With LDA, we obtain for Lu1 Sb1 Y1 (P4/nmm, No. 129) a calculated energy gap of 0.00 eV.
Calculations on Pb3 S4 Sn1 (C2/c, No. 15) with HSE06 yield a calculated energy gap of 0.54 eV.
Calculations on Co1 Cr1 Pt6 (P4mm, No. 99) (-2% biaxial strain in the (001) plane) with PBEsol+DMFT yield a calculated energy gap of 0.00 eV.
Calculations on Ti2Nb3Ru5 (P4/mmm) (at 10 GPa) with r2SCAN yield a calculated energy gap of 0.00 eV.
Calculations on As7 Bi1 S12 (Pm, No. 6) (on the lattice of BiAs7Se12) with HSE06+D3(BJ) yield a calculated energy gap of 1.42 eV.
Calculations on dolomite (CaMgC<sub>2</sub>O<sub>6</sub>) with HSE06 yield a calculated energy gap of 7.21 eV.
Calculations on Nb2 Se1 (P4/nmm, No. 129) (-1% biaxial strain in the (001) plane) with LDA yield a calculated energy gap of 0.00 eV.
Calculations on Co6 Cu1 Ti5 (Immm, No. 71) (-1.5% uniaxial strain along [001]) with HSE06 yield a calculated energy gap of 0.00 eV.
Calculations on Mo1 Nb1 S8 Sn2 (C2/m, No. 12) with BEEF-vdW yield a calculated energy gap of 0.00 eV.
With SOGGA, we obtain for Cs2 Mg1 Si1 (Cmcm, No. 63) a calculated energy gap of 0.32 eV.
Calculations on LaZn2GeC (Cmcm) with PBEsol yield a calculated energy gap of 0.00 eV.
Calculations on Sb1 Se1 (P-3m1, No. 164) (on the lattice of SbTe) with rev-vdW-DF2 yield a calculated energy gap of 0.00 eV.
Calculations on TaCoSi (F-43m) with HSE12 yield a calculated energy gap of 2.03 eV.
With rVV10, we obtain for Ag2 Te3 (R-3m, No. 166) a calculated energy gap of 0.00 eV.
Calculations on Au2 Cd1 S3 Se1 Si1 (Cm, No. 8) with evGW0@r2SCAN yield a calculated energy gap of 1.79 eV.
Calculations on Cu2 Lu2 Pb1 Se6 Sr1 (Amm2, No. 38) with HISS yield a calculated energy gap of 2.47 eV.